Simulation summary

Compound	Symmetry	Method	Result
ThAuKSe3	Cmcm, no. 63	r²SCAN+rVV10	quadrupole coupling size (Th) 878 MHz; highest NQR line (Th) 255 MHz
Zn2Cu2MgSr	P-3m1, no. 164	r2SCAN meta-GGA	quadrupole coupling size (Mg) 5.14 MHz; highest NQR line (Mg) 1.54 MHz; field gradient Vzz (Cu) 2.22 ×10²¹ V/m²; field gradient's asymmetry (Cu) 0.00; quadrupole coupling size (Cu) 11.8 MHz; highest NQR line (Cu) 5.91 MHz
BiLaBa2O6	I4/m, no. 87	r2SCAN meta-GGA	quadrupole coupling size (La) 0.703 MHz; highest NQR line (La) 0.151 MHz; field gradient Vzz (Bi) -0.115 ×10²¹ V/m²; field gradient's asymmetry (Bi) 0.00; quadrupole coupling size (Bi) 1.18 MHz; highest NQR line (Bi) 0.196 MHz
TaLiTe3O12	P1, no. 1	r2SCAN meta-GGA	quadrupole coupling size (Ta) 690 MHz; highest NQR line (Ta) 147 MHz
U3BiN4	P4/mmm, no. 123	r2SCAN meta-GGA	quadrupole coupling size (N) 0.434 MHz; highest NQR line (N) 0.374 MHz
CuCs2PS4	Fddd, no. 70	r²SCAN+rVV10	quadrupole coupling size (Cu) 4.39 MHz; highest NQR line (Cu) 2.19 MHz; field gradient Vzz (P) 0.32 ×10²¹ V/m²; field gradient's asymmetry (P) 0.41; field gradient Vzz (S) 18.0 ×10²¹ V/m²; field gradient's asymmetry (S) 0.24
K2NaYCl6	P21/c	r²SCAN+rVV10	quadrupole coupling size (Na) 0.396 MHz; highest NQR line (Na) 0.228 MHz; field gradient Vzz (Y) 0.66 ×10²¹ V/m²; field gradient's asymmetry (Y) 0.93
HgCaBr2	R-3m, no. 166	r²SCAN+rVV10	quadrupole coupling size (Br) 6.84 MHz; highest NQR line (Br) 3.42 MHz
Co2NdGe2	I4/mmm, no. 139	r2SCAN meta-GGA	quadrupole coupling size (Ge) 43.9 MHz; highest NQR line (Ge) 7.31 MHz
C16H30Al2N2O2	P-1, no. 2	r²SCAN+rVV10	quadrupole coupling size (Al) 18.5 MHz; highest NQR line (Al) 5.03 MHz; field gradient Vzz (O) 12.4 ×10²¹ V/m²; field gradient's asymmetry (O) 0.84; quadrupole coupling size (O) 7.70 MHz; highest NQR line (O) 2.09 MHz
ThGeI6	P-31m, no. 162	r²SCAN+rVV10	quadrupole coupling size (Ge) 10.3 MHz; highest NQR line (Ge) 1.72 MHz; field gradient Vzz (I) 22.1 ×10²¹ V/m²; field gradient's asymmetry (I) 0.98; quadrupole coupling size (I) 367 MHz; highest NQR line (I) 97.5 MHz
Pd4MnV	Pmmm, no. 47	r2SCAN meta-GGA	quadrupole coupling size (Mn) 19.4 MHz; highest NQR line (Mn) 5.49 MHz
AlGa3Ti5	P63/mcm, no. 193	r2SCAN meta-GGA	quadrupole coupling size (Al) 2.69 MHz; highest NQR line (Al) 0.806 MHz
BaV2O6	C2/m	r2SCAN meta-GGA	quadrupole coupling size (V) 5.85 MHz; highest NQR line (V) 1.22 MHz
Ru2Sr2Ge2N	C2/m, no. 12	r2SCAN meta-GGA	quadrupole coupling size (Ru) 17.2 MHz; highest NQR line (Ru) 4.94 MHz; field gradient Vzz (Ge) 7.64 ×10²¹ V/m²; field gradient's asymmetry (Ge) 0.19; quadrupole coupling size (Ge) 36.2 MHz; highest NQR line (Ge) 6.02 MHz
Cs2Tl3Sb	C2/c	r2SCAN meta-GGA	quadrupole coupling size (Sb) 211 MHz; highest NQR line (Sb) 57.6 MHz